scandium orthoaluminate perovskite(112) slab, against: SiC by HSE06, as a correction to r²SCAN → IP (HSE06) 8.39 eV, HSE06 electron affinity 1.77 eV
Li<sub>2</sub>SbAsO<sub>6</sub> (R3, rhombohedral) by r²SCAN+rVV10 → mass per unit volume 4.98 g/cc, energy relative to competing phases 31 meV/atom, E<sub>coh</sub> 4.43 eV/atom